formula; symmetry; system; theory; remark; result
Hf3Si; I-4; (110) surface, 7.6 Å film; rVV10; -; DOS within ~0.2 eV of EF 1.061 states/eV per atom
Hf2TaSe3Te3; Cm, monoclinic; 2D form, layer count 2; LDA; -; DOS within ~0.2 eV of EF 0.410 states/eV per atom
La2Pd3ZnSn4; C222, orthorhombic; Pt_Pd (5-fold site), site fraction 1/9; BEEF-vdW; -; substitution energy -0.26 eV
Ca2Pd4SnGe3; P-4m2, tetragonal; Si_Ge (4-fold site), site fraction 1/12; optB88-vdW; doubtful: it includes the strain energy of another functional's geometry; substitution energy 0.10 eV